Computed values

Formula	Symmetry	System	Functional	Result
tetragonal Hf-Rh-Cu compound Hf4RhCu	P4/mmm	neutral V_Cu center, 24-atom supercell	mBEEF	density of states within about 0.4 eV of the Fermi energy 0.732 states/eV per atom
Mg2Pb3S3Se2	R3m	(11-20) surface, 6.0 Å film	TASK	electron affinity (EA) 3.30 eV